Simulation summary

With PET-OMAD-S+D3(BJ) (machine-learned potential), we obtain for Zn₅Hg₃Se₄Te₄ (No. 8) an aggregate shear-wave velocity VS of 1.599 km s⁻¹ and a Debye temperature (elastic) of 179.4 K. Calculations on La₈Sb₄AsS₃ (No. 12) with PBEsol yield an aggregate shear-wave velocity VS of 2.444 km s⁻¹ and a Debye temperature (elastic) of 261.7 K. With PET-OMat-S (machine-learned potential), we obtain for Sr₂Zn₂In₅Ga (No. 38) an aggregate shear-wave velocity VS of 1.853 km s⁻¹ and a Debye temperature (elastic) of 207.6 K. With PET-MAD-S 1.6+D3(BJ) (machine-learned potential), we obtain for Cs2KInF4 (Cm) an aggregate shear-wave velocity VS of 1.365 km s⁻¹ and a Debye temperature (elastic) of 157.5 K. With PBEsol, we obtain for Ba₂Mn₂Al₅In (No. 139) an aggregate shear-wave velocity VS of 3.118 km s⁻¹ and a Debye temperature (elastic) of 368.2 K. With MACE-MPA-0 (machine-learned potential), we obtain for Pb₃Sn₃Te₂Se₄ (No. 8) an aggregate shear-wave velocity VS of 1.410 km s⁻¹ and a Debye temperature (elastic) of 149.2 K. Calculations on Pt₂CoNi₄Al₇ (No. 6) with SevenNet-l3i5 (machine-learned potential) (remark: doubtful: it relaxed to a cell whose proportions differ from the given one's by over 8%) yield an aggregate shear-wave velocity VS of 2.040 km s⁻¹ and a Debye temperature (elastic) of 293.8 K. With r2SCAN, we obtain for Nb2Mn3Si (P63/mmc) an aggregate shear-wave velocity VS of 3.847 km s⁻¹ and a Debye temperature (elastic) of 532.0 K.